1. reduced-density amorphous InGaZnO4 (ρ = 4.75 g cm⁻³), Ga atom (bonded to 4 O; to 5 O without the defect; 3.73 Å from the defect) at interstitial H (charge +1; as a hydroxyl; nearest metals Ga at 2.5 Å, In at 2.8 Å, In at 2.9 Å, In at 3.0 Å and In at 3.0 Å): r²SCAN (remark: such values missed their lab check; a learned potential made the glass; includes a lasting rearrangement of the glass) C_Q (e²qQ/h) of ⁷¹Ga -14.0 MHz, electric-field-gradient (EFG) asymmetry η 0.46
2. EI fragmentation pathway GaH + e⁻ → Ga⁺ + H + 2e⁻ (gas phase): B2GP-PLYP-D3(BJ)//ωB97X-D3(BJ) (remark: not checked against measurements) 0 K thermochemical limit for the reaction 8.66 eV
3. C2H4* dissociation to CH2CH* + H* at the (10-15) surface of ruthenium: harmonic transition-state theory on rev-vdW-DF2 (remark: this method missed its lab check on barriers) log10 of the forward rate coefficient in s⁻¹ at 200 °C 8.8, log10 of the forward rate coefficient in s⁻¹ at 300 °C 9.6, log10 of the forward rate coefficient in s⁻¹ at 400 °C 10.1, log10 of the backward rate constant in site⁻¹ s⁻¹ at 300 °C and unit coverages 7.4, common logarithm of the reaction probability per molecule striking the surface from the gas at 300 °C 0.0
4. Si0.5Ge0.5(100)-(2×1), with one H on each dimer atom, C atom (in C4F6; bonded to 2 F and C, and to Ge of the surface) of reacted hexafluorobutadiene (inserted into a surface Ge-Si bond), coverage 0.82 per nm²: r2SCAN ΔSCF on r2SCAN+rVV10 geometries (remark: its lab check passed, but had no case like this; one random arrangement of the alloy; other products may be lower) C 1s core ionization energy (relative to the vacuum level of the surface with no adsorbate, calibrated using one experimental peak) 293.46 eV